Calculated properties

Compound & Case & Functional & Remark & d(O–H) of the new bond in the product [Å] \\
\hline
amorphous SiO2 with 4.1 OH per nm² & etch step (*O)Si(OH)3 + HF(g) → *OH + SiF(OH)3(g) (HF breaking the last Si-O back bond; once the site has reacted with 2 H2O), at the Si that starts bonded to O at 1.61, O at 1.61, O at 1.63 and O at 1.65 Å, whose 1.63 Å bond breaks, 1.45 nm² cell & r2SCAN+rVV10 & one patch of a glass that a learned potential made; one site of one small amorphous model; the surface is metastable, as it has a lower form & 0.98 \\